{"compound": "Ga-Zn-O in the amorphous phase (Ga:Zn at. ratio 1:5)", "system": "Zn atom (bonded to 4 O; 3.67 Å from the defect) at an O vacancy holding two H (charge 0; as two H on metals; the missing O was bonded to 4 Zn; nearest metals Zn at 2.0 Å, Zn at 2.1 Å, Zn at 2.4 Å, Zn at 2.8 Å and Zn at 2.9 Å)", "method": "HSE06 on r²SCAN geometries", "remark": "such values missed their lab check; a learned potential made the glass; includes a lasting rearrangement of the glass", "electric quadrupole interaction constant C_Q(⁶⁷Zn) [MHz]": 20.5}
{"compound": "In-Zn-O in the amorphous phase (In:Zn at. ratio 1:2)", "system": "Zn atom (bonded to 4 O; 2.95 Å from the defect) at an O vacancy with one H 2.9 Å away (charge -1; as H on metal; the missing O was bonded to 4 Zn; the metals nearest to the vacant site are Zn at 1.5 Å, Zn at 1.6 Å, Zn at 1.8 Å, Zn at 2.3 Å and Zn at 3.2 Å)", "method": "LAK on r²SCAN geometries", "remark": "such values missed their lab check; a learned potential made the glass; it may ionize in a larger cell; metals trap two of the electrons, and in HSE06 such forms are almost never as stable as charge +1", "electric quadrupole interaction constant C_Q(⁶⁷Zn) [MHz]": 13.8}
{"compound": "Ga-Zn-O in the amorphous phase (Ga:Zn at. ratio 1:2)", "system": "Zn atom (bonded to 4 O; 3.70 Å from the defect) at an O vacancy holding one H (charge -1; as H on metal; the missing O was bonded to 1 Ga and 2 Zn; nearest metals Zn at 1.5 Å, Ga at 1.6 Å, Zn at 1.9 Å, Ga at 3.2 Å and Zn at 3.2 Å)", "method": "r2SCAN", "remark": "such values missed their lab check; a learned potential made the glass; metals trap two of the electrons, and in HSE06 such forms are almost never as stable as charge +1", "electric quadrupole interaction constant C_Q(⁶⁷Zn) [MHz]": 19.0, "asymmetry parameter η of the electric field gradient tensor": 0.43}
{"compound": "In-Zn-O in the amorphous phase (In:Zn at. ratio 1:3)", "system": "Zn atom (bonded to 5 O; 3.14 Å from the defect) at an O vacancy holding two H (charge 0; as two H on metals; the missing O was bonded to 1 In and 3 Zn; nearest metals In at 2.0 Å, Zn at 2.1 Å, Zn at 2.1 Å, Zn at 2.3 Å and In at 3.3 Å)", "method": "r2SCAN", "remark": "such values missed their lab check; a learned potential made the glass; the sign means little, as η is near 1", "electric quadrupole interaction constant C_Q(⁶⁷Zn) [MHz]": -11.6, "asymmetry parameter η of the electric field gradient tensor": 0.95}
{"compound": "amorphous In-Zn oxide (In:Zn = 1:5)", "system": "Zn atom (bonded to 5 O; to 4 O without the defect; 3.83 Å from the defect) at an O vacancy (charge +2; the missing O was bonded to 2 In and 2 Zn; nearest metals Zn at 2.3 Å, Zn at 2.4 Å, In at 2.4 Å, In at 2.7 Å and Zn at 2.9 Å)", "method": "HSE06 on r²SCAN geometries", "remark": "such values missed their lab check; a learned potential made the glass", "electric quadrupole interaction constant C_Q(⁶⁷Zn) [MHz]": 21.8}
{"compound": "amorphous In-Ga-Zn oxide (In:Ga:Zn = 2:1:3)", "system": "Zn atom (bonded to 4 O at 1.91 to 2.16 Å), defect-free, quenched sample 7", "method": "LAK on r²SCAN geometries", "remark": "such values missed their lab check; a learned potential made the glass; the sign means little, as η is near 1", "electric quadrupole interaction constant C_Q(⁶⁷Zn) [MHz]": -13.7}
{"compound": "Ga-Zn-O in the amorphous phase (Ga:Zn at. ratio 1:1)", "system": "Zn atom (neighbours O at 2.02, 2.02 and 2.08 Å; H at 1.58 Å; nearest metal Ga at 2.84 Å; 1.58 Å from the defect) at interstitial H (charge -1; as H on metal; nearest metals Zn at 1.6 Å, Zn at 1.8 Å, Ga at 3.1 Å, Ga at 3.2 Å and Zn at 3.3 Å)", "method": "r2SCAN", "remark": "such values missed their lab check; a learned potential made the glass; usually not the lowest form at this charge", "electric quadrupole interaction constant C_Q(⁶⁷Zn) [MHz]": 35.1, "asymmetry parameter η of the electric field gradient tensor": 0.51}
{"compound": "amorphous In-Ga-Zn oxide (In:Ga:Zn = 1:1:4)", "system": "Zn atom (bonded to 5 O; 3.73 Å from the defect) at an O vacancy with one H 2.1 Å away (charge -1; as H on metal; the missing O was bonded to 1 Ga and 2 Zn; the metals nearest to the vacant site are Ga at 1.5 Å, Zn at 1.6 Å, Zn at 1.9 Å, Ga at 3.3 Å and Zn at 3.4 Å)", "method": "HSE06 on r²SCAN geometries", "remark": "such values missed their lab check; a learned potential made the glass; it may ionize in a larger cell; metals trap two of the electrons, and in HSE06 such forms are almost never as stable as charge +1", "electric quadrupole interaction constant C_Q(⁶⁷Zn) [MHz]": 17.5}
{"compound": "amorphous Ga-Zn oxide (Ga:Zn = 2:1)", "system": "Zn atom (bonded to 4 O; 3.26 Å from the defect) at an O vacancy holding one H (charge +1; as H on metal; the missing O was bonded to 2 Ga and 1 Zn; nearest metals Ga at 1.7 Å, Zn at 1.8 Å, Ga at 3.0 Å, Zn at 3.3 Å and Ga at 3.5 Å)", "method": "LAK on r²SCAN geometries", "remark": "such values missed their lab check; a learned potential made the glass", "electric quadrupole interaction constant C_Q(⁶⁷Zn) [MHz]": 24.4}
{"compound": "a-In–Ga–Zn–O with cation ratio In:Ga:Zn = 1:3:6", "system": "Zn atom (neighbours O at 1.91, 1.96 and 2.02 Å; H at 1.67 Å; nearest metal Zn at 2.88 Å; 1.67 Å from the defect) at an O vacancy with one H 2.4 Å away (charge -1; as H on metal; the missing O was bonded to 2 In, 1 Ga and 1 Zn; the metals nearest to the vacant site are In at 1.7 Å, Ga at 1.9 Å, Zn at 2.3 Å, In at 2.6 Å and Zn at 3.4 Å)", "method": "r2SCAN", "remark": "such values missed their lab check; a learned potential made the glass; it may ionize in a larger cell; metals trap two of the electrons, and in HSE06 such forms are almost never as stable as charge +1", "electric quadrupole interaction constant C_Q(⁶⁷Zn) [MHz]": -17.9, "asymmetry parameter η of the electric field gradient tensor": 0.38}